niobium diselenide (space group P6_3/mmc, #194), substitutional Mn on the Nb site (site 2 of 2), 1 in 12 by r2SCAN+rVV10 (remark: doubtful: it includes the strain energy of another functional's geometry) => substitution energy 1.6 eV
Mn5Si3-type pentatitanium trisilicide, substitutional In on the Ti site (15-fold site), 1 in 20 by HSE => substitution energy 2.0 eV
FeSi-type TcSi, substitutional Al on the Si site, 1 in 16 by GGA-PBEsol => substitution energy 0.6 eV
SnAg3 (space group I4/mmm, #139), substitutional Zn on the Ag site (site 1 of 2), 1 in 24 by GGA-PBEsol => substitution energy 0.3 eV
GaCd2CuTe4 (space group I-42m, #121), substitutional Zn on the Cd site, 1 in 8 by HSE => substitution energy -0.1 eV
zircon-type LuVO4 (space group I41/amd), P substituting for O, 1 in 24 by r²SCAN => substitution energy 7.1 eV
SnPSe3 (space group P2_1/c, #14), substitutional Bi on the Se site (site 2 of 3), 1 in 24 by GGA-PBEsol => substitution energy 1.0 eV
Au2Nb (space group P6/mmm, #191), substitutional Fe on the Au site, 1 in 18 by MACE-MPA-0 (machine-learned potential) => substitution energy 0.7 eV
SnAg2BaSe3Te (space group P1, #1), substitutional Hg on the Ag site (site 1 of 2), 1 in 8 by GGA-PBEsol => substitution energy 0.3 eV
rhombohedral perovskite CuLaO3, substitutional S on the O site, 1 in 24 by HSE (remark: doubtful: the cells may differ in a second way, such as a distortion that only some of them made, so their differences needn't come from the stated change) => substitution energy 0.9 eV
Hf3NbC4 (space group Cmmm), O substituting for C (next to 4 Hf and 2 Nb), 1 in 16 by r²SCAN => substitution energy -3.5 eV
Mo2TlO2Cl7 (space group P-1, #2), substitutional Sc on the Mo site (5-fold site), 1 in 8 by HSE (remark: doubtful: it includes the strain energy of another functional's geometry) => substitution energy 0.0 eV
VPt3S2Se6, P substituting for S (next to 3 Pt) in a sheet, 1 in 6 by GGA-PBEsol => substitution energy 0.8 eV
Ru4RhAl5 (space group P4/mmm), Co substituting for Ru (site 1 of 2), 1 in 16 by r²SCAN => substitution energy 0.4 eV
CuYSi (space group P6_3/mmc, #194), substitutional Al on the Si site, 1 in 8 by HSE => substitution energy 1.1 eV
GeSb4Se4 (space group P-3m1, #164), substitutional Pb on the Ge site, 1 in 4 by LDA (remark: doubtful: it includes the strain energy of another functional's geometry) => substitution energy -0.5 eV
Cu3SbSe4 (space group I-42m, #121), substitutional Ga on the Sb site, 1 in 4 by PET-OMat-S (machine-learned potential) => substitution energy -1.2 eV
AgHS (space group C2/m), F substituting for S, 1 in 16 by r2SCAN+D3(BJ) => substitution energy -0.4 eV
HfNb2Al2 (space group P4/mbm), Si substituting for Al, 1 in 12 by rVV10 (remark: doubtful: it includes the strain energy of another functional's geometry) => substitution energy -1.0 eV
ZrCo2Si2 (space group I4/mmm, #139), substitutional Ag on the Zr site, 1 in 5 by LDA (remark: doubtful: it includes the strain energy of another functional's geometry) => substitution energy 3.8 eV
RuTiSi (space group Pnma, #62), substitutional Ge on the Si site, 1 in 8 by optB88-vdW (remark: doubtful: it includes the strain energy of another functional's geometry) => substitution energy 0.7 eV
GaIn2Cu3Se6 (space group C2, #5), substitutional Mn on the Cu site (site 2 of 4), 1 in 6 by r²SCAN => substitution energy 0.1 eV
β-MoGe2 (space group I4/mmm), La substituting for Mo, 1 in 9 by GGA-PBEsol => substitution energy 2.3 eV
Bi2In2Se5 (space group P-3m1, #164), substitutional Ga on the In site, 1 in 14 by LDA (remark: doubtful: it includes the strain energy of another functional's geometry) => substitution energy 0.3 eV